Calculated properties

- amorphous Si₃N₄ with surface densities of 4.3 NH₂ and 4.3 NH per nm², RuO4 adsorbed on a full inhibitor layer of butylamine (bound by BuNH2 → C4H11N*; 1.7 per nm²), less one molecule per cell,, 1.16 nm² cell: transition-state theory on r2SCAN+rVV10 (remark: not checked against measurements; a better pose may have been missed; one patch of a glass that a learned potential made; the adsorbed precursor is ionized, so this holds only at about one per cell; the slab has a lower form; with estimated vibrations) molecular desorption activation energy from the local Arrhenius slope at 250 °C 0.85 eV, log10(ν_des / s⁻¹) for desorption of the intact molecule at 250 °C 15.4, log10(k_des/s⁻¹) for molecular desorption at 150 °C 5.3, log10(k_des/s⁻¹) for molecular desorption at 250 °C 7.2, log10(k_des/s⁻¹) for molecular desorption at 350 °C 8.5
- Si(100) (2×1) reconstructed surface with every dimer atom capped by one H, MoCl5 adsorbed on a full inhibitor layer of butylphosphonic acid (bound by BuPO3H2 + H* → PC4H10O3* + H2; 5.1 per nm²), 1.18 nm² cell: transition-state theory on rev-vdW-DF2//r2SCAN+rVV10 (remark: not checked against measurements; with estimated vibrations) molecular desorption activation energy from the local Arrhenius slope at 400 °C 0.54 eV, log10(k_des/s⁻¹) for molecular desorption at 250 °C 11.3, log10(k_des/s⁻¹) for molecular desorption at 400 °C 12.5, log10(k_des/s⁻¹) for molecular desorption at 550 °C 13.2
- disordered RuO2 layer on Ru(0001), with 3.8 OH per nm² (a model of ruthenium's native oxide), tricarbonyl(trimethylenemethane)ruthenium adsorbed on a full inhibitor layer of bis(dimethylamino)dimethylsilane (bound by SiMe2(NMe2)2 + H* → SiC4H12N* + C2H7N; 1.9 per nm²), 1.57 nm² cell: transition-state theory on optB88-vdW//r2SCAN+rVV10 (remark: not checked against measurements; its electronic state is in doubt; one patch of a glass that a learned potential made; with estimated vibrations) molecular desorption activation energy from the local Arrhenius slope at 250 °C 0.62 eV, log10(k_des/s⁻¹) for molecular desorption at 150 °C 10.1, log10(k_des/s⁻¹) for molecular desorption at 250 °C 11.5, log10(k_des/s⁻¹) for molecular desorption at 350 °C 12.5
- bare NiSi(010), in the setting Pnma, whose b is the shortest axis, H2 adsorbed, 1.13 nm² cell: transition-state theory on r2SCAN+rVV10 (remark: not checked against measurements; the slab has a lower form) molecular desorption activation energy from the local Arrhenius slope at 250 °C 0.24 eV, log10(ν_des / s⁻¹) for desorption of the intact molecule at 250 °C 14.9, log10(k_des/s⁻¹) for molecular desorption at 150 °C 12.1, log10(k_des/s⁻¹) for molecular desorption at 250 °C 12.7, log10(k_des/s⁻¹) for molecular desorption at 350 °C 13.0
- clean Mo(110), MoO2Cl2 adsorbed on a full inhibitor layer of trimethoxy(propyl)silane (bound by Si(nPr)(OMe)3 → SiC5H13O2* + CH2O* + ½ H2; 2.0 per nm²), less one molecule per cell,, 1.54 nm² cell: transition-state theory on rev-vdW-DF2//r2SCAN+rVV10 (remark: not checked against measurements; with estimated vibrations) molecular desorption activation energy from the local Arrhenius slope at 400 °C 4.76 eV, log10(k_des/s⁻¹) for molecular desorption at 250 °C -27.8, log10(k_des/s⁻¹) for molecular desorption at 400 °C -17.5, log10(k_des/s⁻¹) for molecular desorption at 550 °C -11.0
- amorphous Ta2O5 with 4.7 OH per nm², HfCl4 adsorbed on a full inhibitor layer of trimethoxy(propyl)silane (bound by Si(nPr)(OMe)3 + H* → SiC5H13O2* + CH4O; 1.6 per nm²), 1.27 nm² cell: transition-state theory on optB88-vdW//r2SCAN+rVV10 (remark: not checked against measurements; one patch of a glass that a learned potential made; the slab has a lower form; with estimated vibrations) molecular desorption activation energy from the local Arrhenius slope at 250 °C 1.51 eV, log10(k_des/s⁻¹) for molecular desorption at 150 °C -0.8, log10(k_des/s⁻¹) for molecular desorption at 250 °C 2.6, log10(k_des/s⁻¹) for molecular desorption at 350 °C 4.9
- a-SiO₂ with a surface OH coverage of 4.1 per nm², H2 adsorbed on a full inhibitor layer of methanesulfonic acid (bound by MeSO3H + OH* → CH3SO3* + H2O; 3.4 per nm²), 1.45 nm² cell: transition-state theory on r2SCAN+rVV10 (remark: this method missed its lab check on layers' densities and losses; one patch of a glass that a learned potential made; the slab has a lower form) molecular desorption activation energy from the local Arrhenius slope at 250 °C 0.00 eV, log10(ν_des / s⁻¹) for desorption of the intact molecule at 250 °C 12.8, log10(k_des/s⁻¹) for molecular desorption at 150 °C 12.7, log10(k_des/s⁻¹) for molecular desorption at 250 °C 12.8, log10(k_des/s⁻¹) for molecular desorption at 350 °C 12.8, log10(k_des/s⁻¹) for molecular desorption at 450 °C 12.7
- a-HfO₂ with a surface OH coverage of 6.7 per nm², MoCl5 adsorbed, 1.19 nm² cell: transition-state theory on rev-vdW-DF2//r2SCAN+rVV10 (remark: not checked against measurements; includes a rearrangement of the surface; one patch of a glass that a learned potential made) molecular desorption activation energy from the local Arrhenius slope at 250 °C 2.35 eV, log10(k_des/s⁻¹) for molecular desorption at 150 °C -10.1, log10(k_des/s⁻¹) for molecular desorption at 250 °C -4.7, log10(k_des/s⁻¹) for molecular desorption at 350 °C -1.0, log10(k_des/s⁻¹) for molecular desorption at 450 °C 1.6
- clean Ru(0001), H2O adsorbed on a full inhibitor layer of ethanol (bound by EtOH → C2H5O* + ½ H2; 5.7 per nm²), 1.57 nm² cell: transition-state theory on r2SCAN+rVV10 (remark: this method missed its lab check on layers' densities and losses; includes a rearrangement of the surface) molecular desorption activation energy from the local Arrhenius slope at 250 °C 0.54 eV, log10(ν_des / s⁻¹) for desorption of the intact molecule at 250 °C 16.9, log10(k_des/s⁻¹) for molecular desorption at 150 °C 10.4, log10(k_des/s⁻¹) for molecular desorption at 250 °C 11.7, log10(k_des/s⁻¹) for molecular desorption at 350 °C 12.5, log10(k_des/s⁻¹) for molecular desorption at 450 °C 13.1
- AlN(0001) slab in which three of every four top aluminum atoms carry NH₂ and the fourth carries NH₃, MoO2Br2 adsorbed, 1.00 nm² cell: transition-state theory on HSE06-D3(BJ)//r2SCAN+rVV10 (remark: not checked against measurements; includes a surface proton's move; the polar slab has an unscreened field) molecular desorption activation energy from the local Arrhenius slope at 250 °C 1.00 eV, log10(k_des/s⁻¹) for molecular desorption at 150 °C 7.0, log10(k_des/s⁻¹) for molecular desorption at 250 °C 9.3, log10(k_des/s⁻¹) for molecular desorption at 350 °C 10.9, log10(k_des/s⁻¹) for molecular desorption at 450 °C 12.0
- Cu₂O(100) with a bridging OH density of 5.6 nm⁻², as a model of the native oxide on Cu, HfI4 adsorbed, 1.43 nm² cell: transition-state theory on r2SCAN+rVV10 (remark: not checked against measurements; includes a rearrangement of the surface) molecular desorption activation energy from the local Arrhenius slope at 250 °C 1.93 eV, log10(ν_des / s⁻¹) for desorption of the intact molecule at 250 °C 17.9, log10(k_des/s⁻¹) for molecular desorption at 150 °C -5.2, log10(k_des/s⁻¹) for molecular desorption at 250 °C -0.7, log10(k_des/s⁻¹) for molecular desorption at 350 °C 2.2, log10(k_des/s⁻¹) for molecular desorption at 450 °C 4.4
- hydroxylated rutile SnO2(110), with 4.7 terminal OH and 4.7 bridging OH per nm², butanethiol adsorbed, 1.29 nm² cell: transition-state theory on optB88-vdW//r2SCAN+rVV10 (remark: not checked against measurements; sensitive to the slab's thickness) molecular desorption activation energy from the local Arrhenius slope at 250 °C 0.69 eV, log10(k_des/s⁻¹) for molecular desorption at 150 °C 8.9, log10(k_des/s⁻¹) for molecular desorption at 250 °C 10.5, log10(k_des/s⁻¹) for molecular desorption at 350 °C 11.6, log10(k_des/s⁻¹) for molecular desorption at 450 °C 12.3
- amorphous TiO2 with 4.1 OH per nm², tetrakis(dimethylamido)titanium adsorbed on a full inhibitor layer of butanethiol (bound by BuSH + OH* → C4H9S* + H2O; 2.7 per nm²), less one molecule per cell,, 1.46 nm² cell: transition-state theory on optB88-vdW//r2SCAN+rVV10 (remark: not checked against measurements; one patch of a glass that a learned potential made; with estimated vibrations) molecular desorption activation energy from the local Arrhenius slope at 250 °C 1.65 eV, log10(k_des/s⁻¹) for molecular desorption at 150 °C 1.0, log10(k_des/s⁻¹) for molecular desorption at 250 °C 4.7, log10(k_des/s⁻¹) for molecular desorption at 350 °C 7.3
- bare W(110), tetrakis(tert-butoxo)hafnium adsorbed on a full inhibitor layer of ethanol (bound by EtOH → C2H5O* + ½ H2; 6.7 per nm²), less one molecule per cell,, 1.48 nm² cell: transition-state theory on r2SCAN+rVV10 (remark: not checked against measurements; the reference layer relaxed to a lower form; with estimated vibrations) molecular desorption activation energy from the local Arrhenius slope at 250 °C 0.82 eV, log10(ν_des / s⁻¹) for desorption of the intact molecule at 250 °C 20.8, log10(k_des/s⁻¹) for molecular desorption at 150 °C 11.0, log10(k_des/s⁻¹) for molecular desorption at 250 °C 12.9
- a-Al₂O₃ with a surface OH coverage of 7.2 per nm², isopropoxodimethylaluminium adsorbed on a full inhibitor layer of acetic acid (bound by AcOH + OH* → C2H3O2* + H2O; 5.4 per nm²), less one molecule per cell,, 1.11 nm² cell: transition-state theory on HSE06-D3(BJ)//r2SCAN+rVV10 (remark: not checked against measurements; one patch of a glass that a learned potential made; the reference layer relaxed to a lower form; the slab has a lower form; with estimated vibrations) molecular desorption activation energy from the local Arrhenius slope at 250 °C 1.57 eV, log10(k_des/s⁻¹) for molecular desorption at 150 °C 2.7, log10(k_des/s⁻¹) for molecular desorption at 250 °C 6.3, log10(k_des/s⁻¹) for molecular desorption at 350 °C 8.7
- clean p(2×2)-reconstructed Si₀.₅Ge₀.₅(100) surface with asymmetric dimers, Si2H6 adsorbed, 1.22 nm² cell: transition-state theory on rev-vdW-DF2//r2SCAN+rVV10 (remark: not checked against measurements; one random arrangement of the alloy) molecular desorption activation energy from the local Arrhenius slope at 250 °C 0.44 eV, log10(k_des/s⁻¹) for molecular desorption at 150 °C 10.6, log10(k_des/s⁻¹) for molecular desorption at 250 °C 11.6, log10(k_des/s⁻¹) for molecular desorption at 350 °C 12.3, log10(k_des/s⁻¹) for molecular desorption at 450 °C 12.7
- wz-CoO(0001) with 5.7 bridging OH nm⁻², as a model of the native oxide on cobalt, HfCl4 adsorbed on a full inhibitor layer of aniline (bound by aniline + OH* → C6H6N* + H2O; 3.6 per nm²), less one molecule per cell,, 1.40 nm² cell: transition-state theory on optB88-vdW//r2SCAN+rVV10 (remark: not checked against measurements; this method nearly closes the oxide's gap; with estimated vibrations) molecular desorption activation energy from the local Arrhenius slope at 250 °C 2.59 eV, log10(k_des/s⁻¹) for molecular desorption at 150 °C -12.9, log10(k_des/s⁻¹) for molecular desorption at 250 °C -7.0, log10(k_des/s⁻¹) for molecular desorption at 350 °C -3.0
- hydroxylated m-ZrO₂(-111) surface (4.5 bridging OH/nm²), bis(cyclopentadienyl)dimethylhafnium adsorbed, 1.33 nm² cell: transition-state theory on rev-vdW-DF2//r2SCAN+rVV10 (remark: not checked against measurements; includes a rearrangement of the surface) molecular desorption activation energy from the local Arrhenius slope at 250 °C 0.78 eV, log10(k_des/s⁻¹) for molecular desorption at 150 °C 8.7, log10(k_des/s⁻¹) for molecular desorption at 250 °C 10.5, log10(k_des/s⁻¹) for molecular desorption at 350 °C 11.7, log10(k_des/s⁻¹) for molecular desorption at 450 °C 12.6
- clean Co(0001), MoCl5 adsorbed on a full inhibitor layer of 3-hexyne (bound by hexyne → C6H9* + ½ H2; 3.4 per nm²), less one molecule per cell,, 1.47 nm² cell: transition-state theory on r2SCAN+rVV10 (remark: not checked against measurements; with estimated vibrations) molecular desorption activation energy from the local Arrhenius slope at 400 °C 3.11 eV, log10(ν_des / s⁻¹) for desorption of the intact molecule at 400 °C 17.9, log10(k_des/s⁻¹) for molecular desorption at 250 °C -12.1, log10(k_des/s⁻¹) for molecular desorption at 400 °C -5.3, log10(k_des/s⁻¹) for molecular desorption at 550 °C -1.1
- amorphous MoO3 with 4.1 OH per nm² (a model of molybdenum's native oxide), tricarbonyl(trimethylenemethane)ruthenium adsorbed, 1.46 nm² cell: transition-state theory on HSE06-D3(BJ)//r2SCAN+rVV10 (remark: not checked against measurements; one patch of a glass that a learned potential made) molecular desorption activation energy from the local Arrhenius slope at 250 °C 0.60 eV, log10(k_des/s⁻¹) for molecular desorption at 150 °C 10.0, log10(k_des/s⁻¹) for molecular desorption at 250 °C 11.4, log10(k_des/s⁻¹) for molecular desorption at 350 °C 12.4, log10(k_des/s⁻¹) for molecular desorption at 450 °C 13.0
- a-WO₃ surface (4.1 OH nm⁻²) representing the native oxide of tungsten, HfCl4 adsorbed on a full inhibitor layer of bis(dimethylamino)dimethylsilane (bound by SiMe2(NMe2)2 + 2 H* → SiC4H13N* + C2H7N; 2.0 per nm²), 1.46 nm² cell: transition-state theory on HSE06-D3(BJ)//r2SCAN+rVV10 (remark: not checked against measurements; one patch of a glass that a learned potential made; other bonds change too; with estimated vibrations) molecular desorption activation energy from the local Arrhenius slope at 250 °C 1.40 eV, log10(k_des/s⁻¹) for molecular desorption at 150 °C 1.1, log10(k_des/s⁻¹) for molecular desorption at 250 °C 4.3, log10(k_des/s⁻¹) for molecular desorption at 350 °C 6.5